r2SCAN gives ordered NiSb0.5As0.5 [Pmmn] a crystal density of 8.36 g/cm^3, a ΔE vs. competing phases of 16 meV/atom, a cohesion energy of 3.94 eV/atom and a density of states at the Fermi level of 0.45 per eV per atom.